r²SCAN run on monoclinic HfO2 [P21/c], vacancy of Hf next to interstitial H (remark: v_Hf(-4) may not be converged) finished: E_bind for (Va(Hf)-Hᵢ) (q = -3) formed from Va(Hf) (q = -4) + Hᵢ (q = +1) (positive means attraction) = 2.57 eV
r²SCAN run on monoclinic CuF₂(1 1 -1), terminated by F over F and 2 Cu finished: energy separation of unfilled surface states below the conduction-band bottom = 0.37 eV, mean tensile surface stress (τ11 + τ22)/2 = 1.3 N/m
r²SCAN run on orthorhombic YRhB₄(1 0 0) [#55], terminated by B over B and YRhB finished: mean tensile surface stress (τ11 + τ22)/2 = 2.3 N/m
HSE run on Ag2SnSe3 [Imm2], Cr on Sn's site finished: charge-state transition level (0/-) referenced to the VBM = 0.07 eV, charge-state transition level (0/-) under the CBM = 0.04 eV